Simulation summary

Crystal	Symmetry	System	Theory	Remark	Result
Cu	Fm-3m, No. 225	twinned slab bounded by two (111) twin boundaries three interplanar spacings apart, both faces together	LDA on r²SCAN geometries	not checked against measurements	fault energy per unit area 47.0 mJ/m²
TiO2 anatase	-	(112) film at +1% biaxial strain, space group C2/c, the ideal anatase cell's axes a ≤ b, single domain at 0 K and fixed strain	r²SCAN+rVV10 with PBEsol's Born charges and ε∞	this method missed its lab check	effective dielectric constant perpendicular to the film plane over a ±1 MV/cm field range 48.8; P(1 MV/cm) − P(0) along the film normal 4.23 μC/cm²; volumetric energy storage density (ESD) at 1 MV/cm applied across the film thickness 2.10 J/cm³
aluminum nitride AlN	P6_3mc, No. 186	ordered alloy formed by replacing 1 out of every 6 Al atoms with Ga, wurtzite structure, neutral Al5GaN6 cell of symmetry P31m, in tension along [0001], other stresses relaxed	r2SCAN	-	volume strain εV in tension at ε = 1% 0.6 %; volume strain εV in tension at ε = 2.5% 1.6 %; volume strain εV in tension at ε = 5% 3.4 %; volume strain εV in tension at ε = 7.5% 5.3 %; volume strain εV in tension at ε = 10% 7.4 %; volume strain εV in tension at ε = 12.5% 9.7 %
a-GaZnO (Ga:Zn = 5:1)	-	Ga atom (bonded to 4 O; 3.97 Å from the defect) at an O vacancy holding two H (charge +2; as one H on metal and a hydroxyl; the missing O was bonded to 3 Ga; nearest metals Ga at 1.8 Å, Ga at 1.9 Å, Ga at 2.2 Å, Ga at 3.4 Å and Ga at 3.7 Å)	r2SCAN	not checked against measurements; a learned potential made the glass; without the cell's charged background, about 0.2 eV higher per unit of positive charge; with the core hole its sign may differ	initial-state contribution to the Ga 1s binding energy shift from the average over Ga atoms in the defect-free film -0.37 eV; change in the atom's initial-state Ga 1s binding energy on introducing the defect 0.24 eV
indium gallium zinc oxide InGaZnO4	P2/m, No. 10	defect pair of a nitrogen atom occupying an oxygen lattice site and a vacancy on the oxygen sublattice (N_O–V_O), with its cations ordered, on the O site with 2 Ga + 2 Zn neighbours at a mean 1.99 Å and the O site with 2 Ga + 2 Zn neighbours at a mean 2.03 Å, net spin 1 μB at charge 0 and 0 μB at charge -1	DD-r²SCAN	one charge is never the lowest (negative U); such values missed their lab check	ΔE_rel at q = 0, initial geometry q = -1 1.21 eV; Huang–Rhys factor in charge state 0, starting from the geometry of charge state -1 53; accepting-mode phonon energy ħΩ for charge state 0, along the 0/-1 configuration coordinate 19 meV; ΔE_rel at q = -1, initial geometry q = 0 1.00 eV; Huang–Rhys factor in charge state -1, starting from the geometry of charge state 0 39; accepting-mode phonon energy ħΩ for charge state -1, along the 0/-1 configuration coordinate 21 meV
the gas-phase ligand exchange Pt(MeCp)(CH3)3 + AlCl3 → Pt(CH3)3Cl + Al(MeCp)Cl2	-	-	transition-state theory with Eckart tunneling on ωB97M-V//ωB97X-D3(BJ)	not checked against measurements; in ωB97M-V at 300 °C it's limited by the products' separation, so only an upper bound; overstated, as the saddle lies below the reactants	log10 P_rxn (per collision, T = 100 °C, high-pressure limit) -12.6; log10 P_rxn (per collision, T = 200 °C, high-pressure limit) -9.7; log10 P_rxn (per collision, T = 300 °C, high-pressure limit) -7.8; log10 P_rxn (per collision, T = 400 °C, high-pressure limit) -6.5
alpha-quartz SiO2	P3221	P on Si's site next to interstitial H, charge -1, spin 1/2, about C1 symmetry, nucleus: O with 1 Si at 1.59 Å and 1 P at 1.77 Å, 1.77 Å from the atom with the most spin	r²SCAN on HSE06 geometries	this charge is never the stable one; in a test radical the isotropic part was over 25% off the all-electron value	isotropic ¹⁷O HFCC -93.9 MHz; ¹⁷O anisotropic HFCC A_aniso (A∥ = A_iso + 2A_aniso) -14.4 MHz
hafnium zirconium oxide HfZrO4	Pc, No. 7	defect pair of a nitrogen atom occupying an oxygen lattice site and a nitrogen atom occupying an oxygen lattice site (N_O–N_O), polar orthorhombic phase, Hf and Zr in alternate (001) planes, charge +4, at a 4-fold site of O, C1 symmetry	r2SCAN	-	bond length r(N–N) in the defect center 1.120 angstrom; net integrated spin magnetization 0 Bohr magnetons
CH3CH2CH3 adsorbed on the Rh (111) facet	-	-	r²SCAN+rVV10//rev-vdW-DF2	the same calculation in rev-vdW-DF2 missed its lab check on binding energies; the slab's lower magnetic state isn't used	harmonic-oscillator adsorption free energy at 10 Pa, 200 °C 0.49 eV; harmonic-oscillator adsorption free energy at 10 Pa, 300 °C 0.71 eV; harmonic-oscillator adsorption free energy at 10 Pa, 400 °C 0.93 eV
Al on Ti's site in a stack of monoclinic ZrO2(010) between TiN(001) electrodes with 5.5 more O per nm²	-	1.0 Å from the electrode's outer plane at interface 1, at a site bonded to 5 N + 1 O, 9.2×10¹³ per cm²	LAK	one site in one model; the defect moves or rebonds away from this site	net Bader charge of the Al atom 2.54 e
non-crystalline Si3N4 with 4.3 surface NH2 and 4.3 surface NH per square nanometer	-	H2 adsorbed on a full inhibitor layer of CF3COOH (bound by CF3COOH + NH2* → C2O2F3* + NH3; 3.4 per nm²), 1.16 nm² cell	HSE06-D3(BJ)//r²SCAN+rVV10	r2SCAN+rVV10 missed its lab check on layers' densities and losses; one patch of a glass that a learned potential made; the slab has a lower form	E_ads of the molecule (negative = bound) -0.12 eV
disordered RuO2 layer on Ru(0001), with 3.8 OH per nm² (a model of ruthenium's native oxide)	-	reaction O-H* + Hf(NMe2)4 → O-Hf(NMe2)3* + HNMe2 (Hf(NMe2)4 = tetrakis(dimethylamido)hafnium) at a full inhibitor layer of (dimethylamino)trimethylsilane (bound by SiMe3(NMe2) + H* → SiC3H9* + C2H7N; 2.5 per nm²), less one molecule per cell,, 1.57 nm² cell	optB88-vdW//r²SCAN+rVV10	not checked against measurements; its electronic state is in doubt; one patch of a glass that a learned potential made; the top may be a constrained point on the way into the layer	apparent activation energy relative to the separated reactants -0.43 eV; transition-state energy difference between the inhibited and uninhibited surfaces (inhibited − uninhibited, each at its best site) 2.79 eV
formation of SiF3 and HF from SiF4 and a free H atom via gas-phase abstraction	-	-	r²SCAN-D4//ωB97X-D3(BJ)	-	enthalpy of reaction at 298 K 112.9 kJ/mol
SiHBr3 adsorbed on Si-terminated HfSi(210) (axes b < c < a)	-	-	rev-vdW-DF2	this method missed its lab check; some starts fell apart, so it may be short-lived	E_ads (negative if bound) -2.06 eV; formation energy (gas-phase references: HBr, SiH4, H2) -4.35 eV
nickel silicide NiSi	Pnma, No. 62	isolated 1.17 nm thick (010) slab, 7 atomic layers	r2SCAN	-	relaxed interlayer distance between layers 1 and 2 from the top 1.566 angstrom; relaxed interlayer distance between layers 2 and 3 from the top 1.670 angstrom; relaxed interlayer distance between layers 3 and 4 from the top 1.651 angstrom
amorphous phase of In-Ga-Zn-O with 2:1:2 cation stoichiometry	-	Zn atom (bonded to 6 O at 1.95 to 2.46 Å), defect-free, quenched sample 4	HSE06 on r²SCAN geometries	such values missed their lab check; a learned potential made the glass	C_Q(⁶⁷Zn) -27.0 MHz
α-Al2O3	-	defect pair of a magnesium atom occupying an aluminum lattice site and an interstitial hydrogen atom (Mg_Al–H_i), charge +1, spin 1/2, about C1 symmetry, nucleus: Al with 6 O at 1.84 to 2.05 Å, 1.99 Å from the atom with the most spin	DD-PBE0 on HSE06 geometries	this charge is never the stable one	N↑ − N↓ in the atom's Voronoi cell -0.006 electrons
N at the Σ5 symmetric tilt GB in bcc Mo with boundary plane (210) and tilt axis [001]	-	1.13 solute atoms per nm²	r2SCAN	this method missed its lab check	segregation energy at the most stable site, relative to the most stable site in bulk Mo (negative = bound) -2.26 eV
corundum-type Ga2O3	-	hydrogen atom occupying an oxygen lattice site (H_O), in the growth that favours it most, with chemical potentials relative to the elements of -0.71 eV for H and -3.34 eV for O	r²SCAN with HSE06 band edges	not checked against measurements	defect formation energy at the valence band maximum (q = +1) -1.78 eV; defect formation energy E^f for a mid-gap Fermi level 0.54 eV
gaseous SnFBr	-	name: bromofluorotin	ωB97M-V without VV10//ωB97X-D3(BJ)	-	electric dipole moment 3.36 D
wurtzite GaN doped with 50% Sc on the cation sites	-	(0001) film at -2% biaxial strain, one quasi-random Ga24Sc24N48 cell, lowest unconstrained path found for polarization reversal in 48 formula units	PBEsol	not checked against measurements	activation barrier for ferroelectric switching 72.9 meV per formula unit
bare InP(110)	-	reaction MoO2Cl2 → MoO2Cl* + Cl* (dissociative adsorption), 1.47 nm² cell	transition-state theory on rev-vdW-DF2//r²SCAN+rVV10	r2SCAN+rVV10 missed its lab check on barriers	log10[k(100 °C)/s⁻¹], starting from the adsorbed state 11.5; log10[k(200 °C)/s⁻¹], starting from the adsorbed state 11.7; log10[k(300 °C)/s⁻¹], starting from the adsorbed state 11.9; log10[k(400 °C)/s⁻¹], starting from the adsorbed state 11.9
MoI4(ads) on Si-terminated MoSi2(112), tetragonal phase	-	-	rev-vdW-DF2	this method missed its lab check on binding energies; some starts fell apart, so it may be short-lived	harmonic-oscillator adsorption free energy at 10 Pa, 200 °C -1.97 eV; harmonic-oscillator adsorption free energy at 10 Pa, 300 °C -1.68 eV; harmonic-oscillator adsorption free energy at 10 Pa, 400 °C -1.39 eV
clean ruthenium (0001) surface	-	H2O adsorbed on a full inhibitor layer of acetylacetone (enol) (bound by Hacac → C5H7O2* + ½ H2; 2.5 per nm²), 1.57 nm² cell	r²SCAN+rVV10	-	change in the cell's dipole moment on adsorption (positive if its positive end points outward) 0.11 e Å; change in work function upon adsorption -0.13 eV; shift in the adsorption energy due to zero-point vibrations 0.12 eV; harmonic ΔS of adsorption at 250 °C and 1 bar -159 J/(mol K)